Simulation summary

Crystal & Symmetry & Case & Functional & Remark & Result & observed \\
\hline
orthorhombic Al1 Ca2 Ni4 Si3 & C222 & germanium on the silicon site (4-fold site), 1 in every 9 substituted & DFT-HSE06 & - & ΔE$_{sub}$ 0.1 eV & - \\
Ge4Si3 & Cm & neutral Si vacancy (site 4 of 6), 42-atom cell & DFT-r2SCAN & doubtful: a label or description may not fit the structure that was computed & mean radial shift ⟨Δr⟩ of the defect's first neighbours (negative if inward) -0.570 Å; largest host-atom relaxation distance 2.060 Å & - \\
Hf2Zr2FeNiAs2 & Pm & - & r2SCAN+rVV10 & - & calculated bandgap 0.0 eV & - \\
SrSn2O3 & Cmcm & - & DFT-r2SCAN & - & atomic volume 19 A^3/atom & - \\
monoclinic Bi2 O4 Zn1 & C2/m & (010) face, 6.8 Å thin film & DFT-HSE06 & - & mean NN distance 2.009 Å; film thickness (nucleus to nucleus) 4.982 Å; shortest interatomic distance d$_{min}$ 1.906 Å & - \\
Ti3Pt2PdZn2Al & Amm2 & (010) surface, 6.4 Å film & MACE-MPA-0 (machine-learned potential) & - & surface energy σ 1.9 J m⁻² & - \\
tetragonal C1 Ga2 Ti6 & P4/mmm & tantalum on the titanium site (12-fold site), 1 in every 24 substituted & HISS & - & electronic density of states near the Fermi level (within about 0.4 eV) 0.604 states/eV per atom & - \\
monoclinic Al2 N1 P1 & Cm & (010) face, 6.9 Å thin film & HISS & - & calculated bandgap 2.9 eV & - \\
SrCaAgBi & F-43m & neutral Bi-on-Sr antisite, 32-atom cell & DFT-HSE06 & doubtful: the k-mesh, or the interpolation on it, may be too coarse & calculated highest occupied to lowest unoccupied eigenvalue gap 0.092 eV; total magnetic moment per cell 3 μ_B; maximum atom-resolved spin moment 0.150 μ_B & - \\
orthorhombic Mo1 S1 Se3 W1 & Pmc2$_{1}$ & - & DFT (LDA) & - & hole effective mass (harmonic mean over directions) 0.904 m_0 & - \\
cubic B1 Mn2 Rh6 & Fm$\bar{3}$m & - & DFT-PBEsol & - & second-order elastic constant C$_{44}$ 110.9 GPa; maximum atom-resolved spin moment 3.541 μ_B; Hill-averaged Poisson ratio 0.303; aggregate compressional wave velocity V$_{P}$ 5.963 km/s; transverse sound velocity v$_{t}$ of the polycrystalline aggregate 3.170 km/s; elastic Debye temperature θ$_{D}$ 449.3 K & - \\
TiNbWAl & P4mm & (110) surface, 6.9 Å film & r2SCAN+D3(BJ)-ATM & - & surface energy σ 2.7 J m⁻² & - \\
Ir2RhSn4 & P1 & - & BEEF-vdW & doubtful: it includes the strain energy of another functional's geometry & enthalpy of mixing ΔH$_{mix}$ from the C2/m end members Rh$_{3}$Sn$_{4}$ and Ir$_{3}$Sn$_{4}$ -1.700 meV atom⁻¹ & - \\
monoclinic hafnium trisulfide (HfS$_{3}$) & P2$_{1}$/m & magnesium on the hafnium site, with 12.5% magnesium & DSH & doubtful: the cells may be in different spin or electronic states, so their differences needn't come from the stated change & calculated largest energy gap near the Fermi level 1.344 eV; calculated highest occupied to lowest unoccupied eigenvalue gap 1.344 eV; total magnetic moment per cell 2 μ_B; maximum atom-resolved spin moment 0.299 μ_B & undoped HfS3 (ZrSe3 type, P21/m): optical gap = 2.8 eV (optical absorption) \\
rhombohedral Co2 Ni2 Ru3 & R$\bar{3}$m & (0001) face, 14.3 Å thin film & DFT-r2SCAN & - & calculated bandgap 0.0 eV & - \\
monoclinic Mg2 S1 Te1 & Cm & - & DFT-r2SCAN & - & average electron effective mass 0.29 m_0 & - \\
trigonal Mo1 S4 Se2 Te2 W3 & P3m1 & neutral molybdenum-on-selenium antisite (site 2 of 2), 36-site supercell & DFT-PBEsol & doubtful: the moment doesn't fit the electron count, so bands are partly filled on this k-mesh & total magnetic moment per cell 1.724 μ_B; maximum atom-resolved spin moment 1.697 μ_B & - \\
VNCl4 & P-1 & - & PBEsol+DMFT & - & max. long-lived d moment (PM state) 0.018 μ_B; maximum instantaneous local moment of a d shell 1.609 μ_B & - \\
BaCo2N2 & - & (101) film, about 8 Å thick (on the ordered crystal's own axes), with Cu for the outermost Co & DFT-PBEsol & - & mean NN distance 1.941 Å; z$_{max}$ − z$_{min}$ of the atomic positions 5.707 Å; minimum distance d$_{min}$ from a substitution site to any atom in the rest of the slab 1.751 Å & - \\
monoclinic Hf3 N2 O3 & Cm & - & GW (G₀W₀@r2SCAN) & - & calculated largest energy gap near the Fermi level 4.566 eV; calculated highest occupied to lowest unoccupied eigenvalue gap 4.566 eV & - \\
trigonal Sc1 Se2 Y1 & P$\bar{3}$m1 & (10$\bar{1}$0) face, 9.9 Å thin film & DFT (LDA) & doubtful: it includes the strain energy of another functional's geometry & surface energy σ 0.9 J m⁻² & - \\
Li2MgGeTe4 & I-4 & Sb substituting for Te, 1 in 16 & DFT-r2SCAN & - & ΔE$_{sub}$ 1.7 eV & - \\
monoclinic Fe2 N1 S3 & Pm & - & DFT-PBEsol & - & E$_{form}$ -0.3 eV per atom & - \\
brownmillerite Ca$_{2}$MnAlO$_{5}$ & - & chlorine on the oxygen site (next to 2 Al), 1 in every 20 substituted & DFT-r2SCAN & - & electronic density of states near the Fermi level (within about 0.4 eV) 0.036 states/eV per atom; total magnetic moment per cell 17 μ_B; maximum atom-resolved spin moment 3.634 μ_B & - \\
Au3SnSb2 & I4/mmm & (100) surface, 6.0 Å film & r2SCAN+SOC & - & calculated bandgap 0.0 eV & - \\
orthorhombic Cd1 Hg1 P4 Si1 Sn1 & Ama2 & - & PET-MAD-S 1.6 (machine-learned potential) & - & atomic volume 23 A^3/atom & - \\
SnSi2Ge3 & C2221 & - & DFT-r2SCAN & - & bulk modulus B 73 GPa & - \\
Sc4ZrPd5 & P4/mmm & (110) surface, 4.6 Å film & DFT-HSE06 & - & electronic density of states near the Fermi level (within about 0.2 eV) 0.683 states/eV per atom & - \\
trigonal Al3 Cu1 Ga2 Y3 & P31m & neutral yttrium-on-gallium antisite, 27-site supercell & DFT-r2SCAN & - & mean radial shift ⟨Δr⟩ of the defect's first neighbours (negative if inward) 0.111 Å; largest host-atom relaxation distance 0.191 Å & - \\
trigonal Ni1 Pt2 Si3 Ti3 & P3m1 & (11$\bar{2}$0) face, 8.1 Å thin film & DFT-r2SCAN & - & electron affinity (EA) 4.1 eV & - \\
hexagonal copper germanide (Cu$_{3}$Ge) & P6$_{3}$/mmc & neutral germanium monovacancy, 24-site supercell & DFT-r2SCAN & - & mean radial shift ⟨Δr⟩ of the defect's first neighbours (negative if inward) -0.028 Å; largest host-atom relaxation distance 0.075 Å & - \\
C15 TiCo$_{2}$ & - & hafnium on the cobalt site, 1 in every 16 substituted & DFT-r2SCAN & - & electronic density of states near the Fermi level (within about 0.4 eV) 1.323 states/eV per atom & - \\